{"compound": "AlN(0001) with its top Al layer fully capped by OH and H2O in a 3:1 ratio", "system": "surface O atom (bonded to 2 H and Al; donating an H bond to Br, donating an H bond to O; level with the adsorbate-free surface's top heavy atom) beside reacted HBr (split into Br (with no bond to the surface) and H (on O)), adsorbed at an areal density of 1.00/nm²", "method": "r2SCAN+rVV10", "remark": "the slab has an unscreened polarization field; the surface is metastable, as it has a lower form; other products may be lower", "shortest O–H bond length [angstrom]": 1.02, "maximum bond distance r_max(O–H) [angstrom]": 1.04, "O–Al bond length [angstrom]": 1.81, "hydrogen-bond distance from the donated H to the O acceptor [angstrom]": 1.49, "hydrogen-bond distance from the donated H to the Br acceptor [angstrom]": 2.01}
{"compound": "amorphous HfO2 with 6.7 OH per nm²", "system": "surface O atom (bonded to 2 H and Hf; donating an H bond to O; 1.1 Å below the adsorbate-free surface's top heavy atom) beside reacted SiH3Cl (split into SiH3 (on O) and Cl (on Hf)), coverage 0.84 per nm²", "method": "r2SCAN+rVV10", "remark": "one small patch, and a learned potential made the glass; other products may be lower", "shortest O–H bond length [angstrom]": 0.96, "maximum bond distance r_max(O–H) [angstrom]": 1.08, "O–Hf bond length [angstrom]": 2.16, "hydrogen-bond distance from the donated H to the O acceptor [angstrom]": 1.35}